{"compound": "BiMg3As", "space_group": "C2/m, monoclinic", "method": "PBEsol", "volume [Å³/atom]": 24}
{"compound": "SnSi3", "space_group": "P3m1", "system": "-1% biaxial strain in the (0001) plane", "method": "PBE", "energy relative to the unstrained cell [meV/atom]": 2.503, "mean in-plane stress, positive in tension [GPa]": -1.646}
{"compound": "calcite-type zinc carbonate", "method": "PET-OMAD-S (machine-learned potential)", "bulk modulus [GPa]": 127, "experiment": "bulk modulus 124 GPa"}
{"compound": "zinc-blende boron phosphide", "method": "PET-OMAD-S (machine-learned potential)", "longitudinal speed of sound in a polycrystal [km/s]": 10.60, "transverse speed of sound in a polycrystal [km/s]": 6.676, "elastic Debye temperature [K]": 968.3, "experiment": "Debye temperature 980 K (sphalerite, approximate, low-temperature form)"}